First-principles data

DFT (r2SCAN) run on a-BeSiO₃/gallium nitride interface (remark: a learned potential made the glass) finished: mass density of the insulator = 2.253 g/cm3, optical permittivity of the dielectric = 2.289
r2SCAN+rVV10 with HSE06 band edges run on AlB2-type yttrium disilicide (101̄0)/cubic ruthenium monosilicide (110) (remark: this method failed a lab check: a barrier's change between two metals on one substrate) finished: n-type Schottky barrier height = 0.41 eV, p-type Schottky barrier height = 0.29 eV
hybrid DFT (HSE06) run on cubic indium arsenide (110)/chalcopyrite zinc tin antimonide (110) junction (remark: not checked against measurements) finished: hole barrier from InAs into ZnSnSb₂ = -0.66 eV, electron barrier from ZnSnSb₂ into InAs = -0.74 eV
r2SCAN+rVV10 run on Imm2 Cu2GeTe3(010) on Pnma ScAlO3(001) finished: closest atomic contact across the interface = 1.98 Å, interface dipole Δ = 0.27 eV
r2SCAN+rVV10 run on Pmmn Cu3Sn(001) on P-3m1 Ag2BaS2(10-11) (remark: this method failed a lab check: work of separation) finished: work of separation (WoS) = 0.89 J/m²
HSE06 with spin–orbit coupling run on interface of In₀.₈₁₂₅Al₀.₁₈₇₅As₀.₄₃₇₅P₀.₅₆₂₅ with indium phosphide on a (001) InP substrate finished: electron barrier from In₀.₈₁₂₅Al₀.₁₈₇₅As₀.₄₃₇₅P₀.₅₆₂₅ into InP = -0.044 eV, hole barrier from In₀.₈₁₂₅Al₀.₁₈₇₅As₀.₄₃₇₅P₀.₅₆₂₅ into InP = 0.129 eV, theoretical energy gap of In₀.₈₁₂₅Al₀.₁₈₇₅As₀.₄₃₇₅P₀.₅₆₂₅ = 1.300 eV, theoretical energy gap of InP = 1.384 eV
r2SCAN+rVV10 run on tetragonal dicobalt boride (101) on orthorhombic barium titanate (100) (remark: this method failed a lab check: work of separation) finished: work of separation (WoS) = 2.09 J/m²
r2SCAN+rVV10 with HSE06 band edges run on monoclinic ScAl₃N₄ (010) [wurtzite (11-20)]/monoclinic hafnium triselenide (101̄) junction finished: hole barrier from ScAl₃N₄ into HfSe₃ = -1.93 eV, electron barrier from HfSe₃ into ScAl₃N₄ = 2.28 eV